Calculated properties

- germanium-doped AlAs (F-43m) with a dopant concentration of 6.8×10²⁰ atoms/cm³ (3.12% of the arsenic replaced), periodically doped with neutral impurities, r2SCAN cell parameters from before doping: r2SCAN (remark: not checked against measurements) change from spin-orbit coupling in the Fermi level's depth in the band (undoped host with as many holes in rigid bands) 0.077 eV
- HfS2:Br (space group P-3m1) with Br substituting 5.56% of S, [Br_S] = 1.7×10²¹ cm⁻³, bulk layered phase, periodic dopants (q = 0), cell fixed to the undoped r2SCAN+rVV10 lattice: r2SCAN on r2SCAN+rVV10 geometries (remark: not checked against measurements) change from spin-orbit coupling in the Fermi level's depth in the band (undoped host with as many electrons in rigid bands) 0.000 eV
- 2H-MoTe2:Sb (P63/mmc, [Sb] = 2.6×10²⁰ cm⁻³, 1% of Te sites), bulk layered phase, periodic dopants (q = 0), cell fixed to the undoped r2SCAN+rVV10 lattice: r2SCAN on r2SCAN+rVV10 geometries (remark: not checked against measurements) change from spin-orbit coupling in the Fermi level's depth in the band (undoped host with as many holes in rigid bands) -0.013 eV
- cubic BN (F-43m) doped with S on 1.56% of the N sites (1.3×10²¹ cm⁻³), periodically doped with neutral impurities, r2SCAN cell parameters from before doping: r2SCAN (remark: not checked against measurements) change from spin-orbit coupling in the Fermi level's depth in the band (undoped host with as many electrons in rigid bands) 0.000 eV
- magnesium-doped AlAs (F-43m) with a dopant concentration of 3.4×10²⁰ atoms/cm³ (1.56% of the aluminum replaced), periodically doped with neutral impurities, r2SCAN cell parameters from before doping: r2SCAN (remark: not checked against measurements) change from spin-orbit coupling in the Fermi level's depth in the band (undoped host with as many holes in rigid bands) 0.065 eV
- β-Ga2O3 (C2/m) with Ti on 1.67% of the Ga sites (6.3×10²⁰ cm⁻³), periodic array of neutral dopants, site beside 6 O, at the undoped r2SCAN lattice: r2SCAN (remark: not checked against measurements; dopant states pin the Fermi level, so the carrier count is an estimate) change from spin-orbit coupling in the Fermi level's depth in the band (undoped host with as many electrons in rigid bands) 0.000 eV
- γ-InSe:Br (R3m) with 3.12% of Se replaced by Br (5.3 × 10^20 cm^-3), bulk layered crystal, periodic array of neutral dopants, site beside 3 In (in its layer's upper half, along z), at the undoped r2SCAN+rVV10 lattice, site symmetry 3m: r2SCAN on r2SCAN+rVV10 geometries (remark: not checked against measurements; another form is close in energy, and other methods may prefer it) change from spin-orbit coupling in the Fermi level's depth in the band (undoped host with as many electrons in rigid bands) -0.004 eV
- InAlP2 (P-4m2) with Ge on 6.25% of the P sites (1.4×10²¹ cm⁻³), ordered alloy, periodic array of neutral dopants, at the undoped r2SCAN lattice: r2SCAN (remark: not checked against measurements) change from spin-orbit coupling in the Fermi level's depth in the band (undoped host with as many holes in rigid bands) 0.026 eV
- selenium-doped GaP (F-43m) with a dopant concentration of 7.7×10²⁰ atoms/cm³ (3.12% of the phosphorus replaced), periodically doped with neutral impurities, r2SCAN cell parameters from before doping: r2SCAN (remark: not checked against measurements) change from spin-orbit coupling in the Fermi level's depth in the band (undoped host with as many electrons in rigid bands) 0.000 eV
- 2H-MoS2:Re (P63/mmc, [Re] = 3.7×10²⁰ cm⁻³, 2% of Mo sites), bulk layered phase, periodic dopants (q = 0), cell fixed to the undoped r2SCAN+rVV10 lattice: r2SCAN on r2SCAN+rVV10 geometries (remark: not checked against measurements) change from spin-orbit coupling in the Fermi level's depth in the band (undoped host with as many electrons in rigid bands) 0.000 eV
- In2O3 (cubic, Ia-3) with a substitutional Si content of 4.8×10²⁰/cm³ (1.56% of In lattice sites), neutral periodic dopants (6 O neighbours), undoped r2SCAN lattice, -3 site symmetry: r2SCAN (remark: not checked against measurements; another form is close in energy, and other methods may prefer it) change from spin-orbit coupling in the Fermi level's depth in the band (undoped host with as many electrons in rigid bands) -0.001 eV
- GaAlAs2 in the P-4m2 structure with 3.12% substitution of Ga by Mg (3.4×10²⁰ cm⁻³), ordered-alloy model, periodic arrangement of neutral dopant atoms, cell size and shape as in the undoped r2SCAN bulk: r2SCAN (remark: not checked against measurements) change from spin-orbit coupling in the Fermi level's depth in the band (undoped host with as many holes in rigid bands) 0.074 eV